Simulation summary

## thermal ALD of Ru on Ru(0001) from Ru(MeCp)2, then HCOOH, doses: 10 Pa for 2 s then 100 Pa for 10 s, with 5 s purges
a mean-field microkinetic model on optB88-vdW//rev-vdW-DF2 (worse than guessing on published processes) results
remark: this model missed its lab check; the model has no sink for the precursor's carbon, so any that stays limits growth; self-limited growth, with solid C favoured
net Ru deposition per ALD cycle at 400 °C: 1.3 atoms/nm²

## AB-type thermal ALD cycle (A = [RuCl2(CO)3]2, B = SiH3Cl) for RuSi on the Ru/Si termination of CsCl-type RuSi(110), doses: 10 Pa for 2 s then 100 Pa for 10 s, with 5 s purges
a mean-field microkinetic model on optB88-vdW//rev-vdW-DF2 (worse than guessing on published processes) results
remark: this model missed its lab check; growth from the precursor alone may be false; the model has no sink for the precursor's carbon, so any that stays limits growth; some by-products' volatility is assumed; unlimited, CVD-like growth from an endless supply of gas, off the film's composition; the amount may depend on the film's assumed reach
net Ru deposition per ALD cycle at 400 °C: 70 atoms/nm²
net Si deposition per ALD cycle at 400 °C: 100 atoms/nm²